DFT results

Within DFT (r2SCAN), a Zn atom (bonded to 4 O; 2.44 Å from the defect) at interstitial H (charge +1; as a hydroxyl; nearest metals Zn at 2.4 Å, Zn at 2.5 Å, Zn at 2.5 Å, Zn at 2.6 Å and Zn at 2.6 Å) in amorphous gallium zinc oxide with an atomic Ga:Zn ratio of 1:5 (remark: not checked against measurements; a learned potential made the glass; without the cell's charged background, about 0.2 eV higher per unit of positive charge; with the core hole its sign may differ) is found to have an initial-state Zn 1s binding-energy shift (relative to its element's mean in the defect-free film) of 0.12 eV and an initial-state Zn 1s binding-energy shift (relative to the same atom without the defect) of 0.26 eV. Within PBEsol + defect scattering theory, Hf on Si's site in MoSi2 in I4/mmm (remark: not checked against measurements; only the initial slope, as a whole at.% may add far less) is found to have a residual resistivity in the dilute limit (averaged over directions) of 18.3 μΩ cm per at.%. Within ωB97M-V//ωB97X-D3(BJ), the gas-phase dissociative ionization e⁻ + AsF2 → AsF⁺ + F + 2 e⁻ (remark: not checked against measurements) is found to have a thermochemical threshold energy at 0 K of 13.81 eV. Within r²SCAN+rVV10, DyAlO3 (ilmenite type) (relaxed to zero stress) (remark: not checked against measurements; the ilmenite-type cell's phonons weren't tested) is found to have an energy relative to the perovskite phase of 1032.7 meV per formula unit. Ru(C3H4N2)(H2O)5²⁺ (aq) (octahedral, singlet, ligand bound by 1 ring N, protonated at ring N; ligand, in any protonation state: imidazole) was studied in ωB97M-V/SMD//B3LYP-D4 with 12 explicit outer waters, where its total intrinsic atomic orbital charge on the outer waters equals 0.61 e. Ti(CH3)Cl3/C49-TiSi2(021) (Si-terminated, a < c < b) was studied in detailed balance with unit sticking on r²SCAN+rVV10//rev-vdW-DF2 (remark: the same calculation in rev-vdW-DF2 missed its lab check on binding energies), where its log10 of the desorption rate constant in s⁻¹ (200 °C) equals 11.8, its log10 of the desorption rate constant in s⁻¹ (300 °C) equals 12.4 and its log10 of the desorption rate constant in s⁻¹ (400 °C) equals 12.9. gaseous Ga(NMe2)3 (name: tris(dimethylamido)gallium) was studied in binary-encounter-Bethe (BEB) theory on Hartree-Fock orbitals with an ωB97M-V threshold (remark: not checked against measurements), where its electron-impact ionization rate coefficient (Maxwellian electrons, kT = 2 eV) equals 1.1e-15 m³/s, its electron-impact ionization rate coefficient (Maxwellian electrons, kT = 3 eV) equals 6.7e-15 m³/s, its electron-impact ionization rate coefficient (Maxwellian electrons, kT = 5 eV) equals 3.7e-14 m³/s and its electron-impact ionization rate coefficient (Maxwellian electrons, kT = 10 eV) equals 1.8e-13 m³/s. CH2C(O)N(a) → CH2(a) + NCO(a) on the copper (111) surface was studied in optB88-vdW//rev-vdW-DF2 (remark: not checked against measurements), where its reaction energy (each species adsorbed separately) equals -0.22 eV. Within r²SCAN+rVV10, a surface Ge atom (bonded to H and 2 Ge, and to C of the adsorbate; 1.4 Å below the adsorbate-free surface's top heavy atom) beside reacted CO2 (inserted into a surface Ge-Si bond) on OH/H-terminated Si0.5Ge0.5(100) (OH on Si and H on Ge of each dimer, alternating sides along the row) (adsorption density 0.82 nm⁻²) (remark: one random arrangement of the alloy; other products may be lower) is found to have a bond length Ge-H of 1.53 Å, a shortest bond length Ge-Ge of 2.43 Å, a longest bond length Ge-Ge of 2.44 Å and a bond length Ge-C (to the adsorbate) of 2.00 Å. The reaction Si-C + H2 → Si-H + H-C of one molecule with one Si-C bond in H-free amorphous silicon oxycarbide with 9 at.% C (Si42C10O64 model) (for a representative 1.89 Å bond between the Si under attack (bound to 2 O, 2 C) and the leaving-group C (bound to 4 Si, at 84°, 103° and 112° to the bond)) was studied in PBE0-D3(BJ) on r²SCAN+rVV10 geometries (remark: the glass is a bond-switching model), where its calculated gap of the cell at Γ (before the molecule comes) equals 6.84 eV, its calculated gap of the cell at Γ (with the molecule beside it, before it reacts) equals 6.83 eV, its calculated gap of the cell at Γ (at the transition state) equals 5.86 eV and its calculated gap of the cell at Γ (in the product) equals 6.80 eV. Within r²SCAN+rVV10, titanium-doped Hf0.5Zr0.5O2 in the polar Pca2_1 phase, Ti on 6.25% of cation sites (σ = 0, Hf15Zr15Ti2O64 SQS (one configuration), homogeneous P reversal through Pbcm, O anions traversing the metal planes) is found to have a mean travel of the anions relative to the cations of 0.698 Å and an effective charge of an anion over its travel of -2.03 e. AlH(acac)(ads) on Ir(111) (acac: acetylacetonate) was studied in optB88-vdW//rev-vdW-DF2 (remark: the same calculation in rev-vdW-DF2 missed its lab check), where its formation energy (against Al(s), CH4(g), H2O(g) and H2(g)) equals 0.59 eV. The reaction Al-O + H2O → Al-OH + H-O of one molecule with one Al-O bond in HfAl2O5 with an amorphous structure (single typical site, bond length 1.77 Å, target Al coordination: 4 O, leaving O coordination: 2 Al and 1 Hf, angles to the bond at O: 113°, 142°) was studied in transition-state theory on r²SCAN+rVV10 (remark: not checked against measurements; a learned potential made the glass; other bonds change too; includes the molecule's move from another atom, where it may react more easily; rough, as the saddle's unstable mode wasn't resolved; the attacked bond doesn't fully break; a higher saddle may lie on the way; no tunnelling or back reaction), where its log10 of the prefactor in s⁻¹ (including the zero-point term, 25 °C) equals 14.3, its log10 of the prefactor in s⁻¹ (including the zero-point term, 400 °C) equals 13.4 and its log10 of the prefactor in s⁻¹ (including the zero-point term, 900 °C) equals 13.2. Within r²SCAN+rVV10, initially bare RuAl(110), after adsorbing 12.0 S per nm² (1.00 nm² cell) (remark: a rebuilt layer, which a real surface needn't reach; r2SCAN+rVV10's magnetism here may be an artefact) is found to have a number of broken back bonds in the cell of 14. Within HSE06 on r²SCAN geometries, an O atom (bonded to 2 Ga and 1 Zn; 3.03 Å from the defect) at interstitial H (charge -1; as H on metal; nearest metals Zn at 1.7 Å, In at 1.9 Å, Zn at 2.8 Å, Zn at 2.9 Å and Zn at 3.2 Å) in In-Ga-Zn oxide (amorphous, 1:3:6 metal atomic ratio) (remark: such values missed their lab check; a learned potential made the glass; usually not the lowest form at this charge) is found to have a quadrupole coupling C_Q of ¹⁷O of 4.12 MHz. An oxygen atom occupying a nitrogen lattice site adjacent to a missing aluminum atom in w-AlN (charge 0, spin 1, about Cs symmetry, nucleus: N with 3 Al at 1.87 to 1.88 Å, with the most spin, mean of 2 alike) was studied in hybrid DFT (HSE06), where its isotropic ¹⁴N hyperfine coupling a equals 14.8 MHz, its axial ¹⁴N hyperfine coupling b (A∥ = a + 2b) equals 17.4 MHz, its quadrupole coupling eQVzz/h of ¹⁴N equals 5.12 MHz, its field-gradient asymmetry η equals 0.03, its net spin on the atom (in its Voronoi cell) equals 0.767 electrons and its net s spin on the atom (in its PAW sphere) equals 0.020 electrons.